DFT results

formula  symmetry  system  functional  remark  result  lab value
hexagonal CdCu6In  P-6m2, no. 187  -  DFT (PBEsol)  -  formation energy 0.02 eV atom⁻¹  -
rhombohedral NaLuS2  R-3m, no. 166  +1.5% biaxial strain in the (0001) plane  DFT (PBEsol)  -  strain-induced change in total energy 3.706 meV per atom; mean in-plane stress σ∥ (positive = tensile) 1.838 GPa  -
WC-type MoN  P-6m2, no. 187  -  DFT (PBEsol)  -  elastic tensor component C13 240.6 GPa; elastic tensor component C33 782.0 GPa; elastic tensor component C44 133.6 GPa; isotropic Poisson ratio (VRH) 0.289; speed of sound (longitudinal, polycrystalline) 8.252 km/s; transverse elastic wave velocity in the polycrystal 4.497 km/s  -
monoclinic AlIn3Ge2S2  C2, no. 5  -  DFT (PBEsol)  -  theoretical minimum direct energy gap 0.347 eV  -
orthorhombic TaPt5  Cmmm, no. 65  at 8 GPa  r2SCAN meta-GGA  without LO-TO splitting  highest Γ-point phonon frequency 191 1/cm  -
tetragonal Zr8CuRuRh2  I4/mmm, no. 139  -  vdW-DF3-opt2  -  density of states N(E) averaged over approximately EF ± 0.4 eV 0.790 states/eV per atom; Zr4RuRh–Zr4CuRh mixing energy (P4/mmm endmembers as reference) 1.079 meV per atom  -
theta-Al2O3  C2/m, no. 12  at 1.5 GPa  PET-OMAD-S (machine-learned potential)  -  average lattice thermal conductivity at room temperature 36.47 W/(m·K); average κL at room temperature (isotopically pure) 36.53 W/(m·K)  Al2O3 (α, R-3c) at ambient pressure: thermal conductivity = 36 W/(m K) (298 K, dense)
tetragonal BaCaMg  I4mm, no. 107  -  r2SCAN meta-GGA  -  min. optical phonon freq. at Γ (imag. as negative) 87.75 1/cm  -